Calculated properties

Within r²SCAN+rVV10, a neutral Te monovacancy in CuGeAsTe in R3m (tellurium-rich environment) is found to have a defect formation energy of 1.74 eV.
A neutral Cd vacancy in CdSiP2 in I-42d (Cd-rich) was studied in r²SCAN, where its defect formation energy equals 3.20 eV.
A neutral Ir monovacancy in Al12Ir13Si16 in Pm-3m (iridium-rich environment) was studied in r²SCAN, where its defect formation energy equals 0.23 eV.
Within r²SCAN, a neutral O monovacancy in AgIn5Hf2B8O24 in P63/m (oxygen-rich environment) is found to have a defect formation energy of 5.79 eV.
Within r²SCAN, a neutral Mg monovacancy in CuPt2Mg in P4/mmm (magnesium-rich environment) is found to have a defect formation energy of 3.27 eV.
Within r²SCAN, a neutral N monovacancy in Zr8O3N2 in C2/m (nitrogen-rich environment) is found to have a defect formation energy of 3.72 eV.
A neutral O monovacancy in V6CoBa7O21Cl4 in Cmcm (oxygen-rich environment) was studied in r²SCAN+U, where its defect formation energy equals 4.56 eV.
A neutral Zn monovacancy in Ga4ZnAs4Te in I-4 (zinc-rich environment) was studied in r²SCAN, where its defect formation energy equals 2.80 eV.